Calculated properties

[r2SCAN] Ta2Fe3Mn (space group R-3m): ΔHf = -0.09 eV per atom
[PBEsol] LaYCu2Si2 (space group P-3m1): DOS near EF (about ±0.2 eV) = 0.358 states/eV per atom, Hill-averaged shear modulus GH = 58.36 GPa, E_Hill = 145.8 GPa, elastic constant C11 = 200.1 GPa, elastic constant C12 = 52.80 GPa, elastic constant C13 = 69.90 GPa
[r2SCAN] tiemannite (mercury selenide): highest Γ-point phonon frequency of the simulation cell = 164.9 1/cm
[LDA] wurtzite BeO (space group P63mc), -1% biaxial strain in the (10-10) plane: lowest zone-centre optic mode frequency (negative when imaginary) = 330.2 1/cm, mean electronic dielectric constant ε∞ = 3.098, n∞ (orientational average) = 1.760 [observed: unstrained BeO (P63mc): electronic permittivity = 3 (optical dielectric constant); unstrained BeO (hexagonal, P63mc): refractive index = 1.72 (at 589 nm)]
[HSE06] CsCaP (space group P4/nmm), (001) plane strained biaxially by +1%, remaining dimensions unchanged: calculated direct gap Eg,dir = 2.639 eV
[PBEsol] alpha-vanadium pentoxide (space group Pmmn), -0.5% (001) biaxial strain: low-frequency dielectric constant = 16.2 [observed: unstrained V2O5 (Pmmn): static permittivity = 13.8]
[PBEsol] CdGa4Sb4S (space group R3m): bulk modulus B = 52 GPa
[r2SCAN] Na2SrPbBr6 (space group R3): low-frequency dielectric constant = 8.3